Compound; Space group; Case; Functional; Near-Fermi-level density of states (DOS, window half-width ≈ 0.4 eV) [states/eV per atom]; Strain energy per atom [meV atom⁻¹]; Uniaxial stress (+ tensile, − compressive) [GPa]
HfZr4Se5Te5; No. 156; -1.5% uniaxial strain along [1-100]; rev-vdW-DF2; 0.291; 1.606; -1.234